First-principles data

With RPBE//rev-vdW-DF2, we obtain for the dissociation of adsorbed HCOOH into adsorbed COOH and H on CH2CHCHCH2-precovered Ru(0001) (2.0 CH2CHCHCH2 per nm²) (lateral cell area: 1.02 nm²) an E_TS − E_IS, with the adsorbed reactant as initial state of 0.60 eV, an activation energy of the reverse reaction from the separately adsorbed products of 1.36 eV and a TS energy shift, covered minus clean surface, gas-referenced of 0.19 eV.